{"formula": "Sc3SnN", "sg": "Pm-3m", "xc": "r2SCAN", "average QTAIM charge of Sc [e]": 1.46, "average QTAIM charge of Sn [e]": -2.29, "average QTAIM charge of N [e]": -2.08}
{"formula": "Rb4RuO4", "sg": "I4/m", "xc": "r2SCAN", "electron effective mass m* [mₑ]": 40.00}
{"formula": "C17H16F2O2", "sg": "P-1", "xc": "r²SCAN+rVV10 shifted to the HSE06 gap", "n at 589 nm along the indicatrix axis 41° from the crystallographic c axis": 1.56, "index of refraction along a at a wavelength of 589 nm": 1.77, "n at 589 nm along the indicatrix axis 50° from the crystallographic c axis": 1.93}
{"formula": "BaCu4SeS2", "sg": "P4/mmm", "xc": "r2SCAN", "barium electric field gradient (Vzz) [×10²¹ V/m²]": -4.43, "quadrupole asymmetry parameter for barium": 0.00, "magnitude of the Ba quadrupole coupling constant [MHz]": 25.3, "highest-frequency Ba NQR line [MHz]": 12.6, "copper electric field gradient (Vzz) [×10²¹ V/m²]": 1.86, "quadrupole asymmetry parameter for copper": 0.97}
{"formula": "C2H4Ba2F2O6S2", "sg": "P2_1/c", "xc": "r²SCAN+rVV10", "Ba 5p orbital occupancy per atom": 5.9, "occupied Ba 5p band centre relative to the VBM [eV]": -9.60, "H 1s orbital occupancy per atom": 0.7, "occupied H 1s band centre relative to the VBM [eV]": -4.81, "C 2p orbital occupancy per atom": 3.3, "occupied C 2p band centre relative to the VBM [eV]": -4.29}
{"formula": "BaMg2Ga4Al", "sg": "R-3m", "xc": "r2SCAN", "Ba 5d partial density of states at the Fermi level per eV per Ba atom": 0.58, "Ga 4s partial density of states at the Fermi level per eV per Ga atom": 0.11, "Ga 4p partial density of states at the Fermi level per eV per Ga atom": 0.33, "Al 3p partial density of states at the Fermi level per eV per Al atom": 0.25}
{"formula": "Ca2RhPd", "sg": "P4/mmm", "xc": "r2SCAN", "ε2^inter(3 eV)": 4.9, "ε2^inter(5 eV)": 4.5}
{"formula": "TmAlS3", "sg": "Ama2", "xc": "r²SCAN+rVV10", "conduction-band effective mass along a [mₑ]": 0.27, "electron effective mass along the c axis [mₑ]": 1.5, "b-axis electron effective mass [mₑ]": 3.2}
{"formula": "Y2RuZn6", "sg": "P-3m1", "xc": "r2SCAN", "single-crystal elastic constant C11 [GPa]": 140, "single-crystal elastic constant C12 [GPa]": 64.5, "single-crystal elastic constant C13 [GPa]": 77.6, "single-crystal elastic constant C33 [GPa]": 139, "single-crystal elastic constant C44 [GPa]": 41.8, "single-crystal elastic constant C14 [GPa]": 36.2}
{"formula": "Gd3GaO6", "sg": "Cmc2_1", "xc": "HSE06", "calculated E_gap [eV]": 5.28}
{"formula": "C3H12Ag2Br2N6S3", "sg": "P2/c", "xc": "r²SCAN+rVV10", "average QTAIM charge of Ag [e]": 0.43, "average QTAIM charge of C [e]": 1.05, "average QTAIM charge of N [e]": -1.31, "average QTAIM charge of H [e]": 0.47, "average QTAIM charge of S [e]": -0.15, "average QTAIM charge of Br [e]": -0.68}
{"formula": "Hf6NbIn5", "sg": "Cmmm", "xc": "r2SCAN", "calculated E_gap [eV]": 0.00}
{"formula": "KPbB5O9", "sg": "P2_1/c", "xc": "r²SCAN shifted to the HSE06 gap + spin-orbit coupling", "static index of refraction (electronic only)": 1.68, "electronic dielectric constant": 2.83, "refractive index at 589 nm": 1.71, "long-wavelength refractive-index anisotropy": 0.037, "birefringence at a wavelength of 589 nm": 0.038, "Abbe's number": 43}
{"formula": "SrY2Ir2", "sg": "I4/mmm", "xc": "r2SCAN", "ε2^inter(0.5 eV)": 42, "ε2^inter(0.75 eV)": 38, "ε2^inter(1 eV)": 19, "ε2^inter(1.25 eV)": 13, "ε2^inter(1.5 eV)": 14, "ε2^inter(2 eV)": 17}
{"formula": "La3RhSe2", "sg": "I4/mmm", "xc": "r²SCAN+rVV10", "ε2^inter(3 eV)": 8.0, "ε2^inter(5 eV)": 9.2}
{"formula": "VPO4·H2O", "sg": "C2/c", "xc": "r²SCAN+U shifted to the HSE06 gap", "absorption threshold for vertical transitions at α = 1 μm⁻¹ [eV]": 3.49, "calculated absorption edge offset above Eg [eV]": 0.14, "absorption threshold for vertical transitions at α = 10 μm⁻¹ [eV]": 5.02, "direct absorption coefficient at 589 nm [per μm]": 0.00, "ideal PCE at 0.5 μm absorber thickness (direct transitions only) [%]": 1.3}
{"formula": "Cs2TlI5", "sg": "I4mm", "xc": "r²SCAN+rVV10", "me* (∥ ab) [mₑ]": 0.26, "electron effective mass along the c axis [mₑ]": 0.56}
{"formula": "La6RuRhIr2", "sg": "R3", "xc": "r2SCAN", "volume per atom [Å3/atom]": 29.5}
{"formula": "CsCrCl3 (cesium chromium trichloride)", "sg": "C2/c", "xc": "r²SCAN+U+rVV10", "hole effective mass mh* at 4° from [100] [mₑ]": 13}
{"formula": "CsBiHgBr6", "sg": "P312", "xc": "r²SCAN shifted to the HSE06 gap + spin-orbit coupling", "refractive index for 589 nm light polarised normal to the c axis": 2.10, "RI at 589 nm (along c)": 2.06}
{"formula": "TaAuZn2", "sg": "P4/mmm", "xc": "r2SCAN", "E_f [eV atom⁻¹]": -0.12}
{"formula": "Fe4CuZn4", "sg": "I4/mmm", "xc": "r2SCAN", "DOS at the Fermi level [per eV per atom]": 0.43}
{"formula": "La3Rh2Al9", "sg": "Immm", "xc": "r2SCAN", "reflectance (λ = 450 nm) [%]": 53, "reflectance (λ = 550 nm) [%]": 55, "reflectance (λ = 633 nm) [%]": 56, "reflectance (λ = 650 nm) [%]": 56}
{"formula": "LaY2Mg3Ir2Pd", "sg": "Amm2", "xc": "r2SCAN", "electronic density of states N(EF) with SO coupling [per eV per atom]": 0.56}